Calculated properties

r²SCAN gives Pd4CuAg (#2) a density of electronic states g(E) within roughly 0.4 eV on either side of the Fermi level of 1.168 states/eV per atom.

r2SCAN+rVV10 gives MgRuCoSi (#216) a density of electronic states g(E) within roughly 0.4 eV on either side of the Fermi level of 0.507 states/eV per atom.

r²SCAN predicts that the point defect Zn_Ag⁰ in Au4AgZn2Al (#166) (32-atom cell) has a density of electronic states g(E) within roughly 0.4 eV on either side of the Fermi level of 0.252 states/eV per atom.

rVV10 predicts that the point defect V_W⁰ in NbWTe4 (#164) (48-atom cell) (remark: doubtful: the cells may differ in a second way, such as a distortion that only some of them made, so their differences needn't come from the stated change) has a density of electronic states g(E) within roughly 0.4 eV on either side of the Fermi level of 0.644 states/eV per atom.

PBEsol predicts that In6AsSb5 (#99) has a density of electronic states g(E) within roughly 0.4 eV on either side of the Fermi level of 0.423 states/eV per atom.

r2SCAN-L gives the point defect Zn_Pd (12-fold site) in Pd5InGe (#123) (1 in 20) a density of electronic states g(E) within roughly 0.4 eV on either side of the Fermi level of 0.241 states/eV per atom.

r²SCAN predicts that Fe4CoNi7 (P-1) has a density of electronic states g(E) within roughly 0.4 eV on either side of the Fermi level of 0.743 states/eV per atom, a spin polarisation near the Fermi level of -63.31 % and a largest on-site spin moment of 3.062 μ_B.

r²SCAN predicts that Hf2MoPd (#123) has a density of electronic states g(E) within roughly 0.4 eV on either side of the Fermi level of 0.641 states/eV per atom.

r2SCAN+D3(BJ)-ATM predicts that F substituting for N (site 3 of 3) in Ti5NbC3N3 (P3m1) (1 in 12) has a density of electronic states g(E) within roughly 0.4 eV on either side of the Fermi level of 0.330 states/eV per atom.

r²SCAN predicts that La2IrNi4Sb3 (#115) has a density of electronic states g(E) within roughly 0.4 eV on either side of the Fermi level of 0.871 states/eV per atom.

r2SCAN+rVV10 gives Sr2Ni6Sn (#12) a density of electronic states g(E) within roughly 0.4 eV on either side of the Fermi level of 1.041 states/eV per atom.

LDA predicts that AgAl6 (#166) has a density of electronic states g(E) within roughly 0.4 eV on either side of the Fermi level of 0.338 states/eV per atom.

HSE06 predicts that YPd4P2 (#12) has a density of electronic states g(E) within roughly 0.4 eV on either side of the Fermi level of 0.289 states/eV per atom.

PBEsol predicts that a neutral Zn vacancy in MgZrRhZn (F-43m) (32-atom cell) has a density of electronic states g(E) within roughly 0.4 eV on either side of the Fermi level of 0.704 states/eV per atom.

PBEsol gives the point defect Au_Ag⁰ (next to 6 Ag and 6 In) in Au3Ag5In4 (#156) (48-atom cell) a density of electronic states g(E) within roughly 0.4 eV on either side of the Fermi level of 0.303 states/eV per atom.

r²SCAN predicts that the point defect Nb_Ir⁰ in Ta2NbIr (#131) (32-atom cell) has a density of electronic states g(E) within roughly 0.4 eV on either side of the Fermi level of 0.593 states/eV per atom.